Simulation summary

Compound & Space group & Theory & Mean Bader charge on barium atoms [e] & Mean Bader charge on platinum atoms [e] & Mean Bader charge on oxygen atoms [e] \\
\hline
orthorhombic PtBaO₂ & Cmcm, No. 63 & r²SCAN & 1.58 & 0.63 & -1.10 \\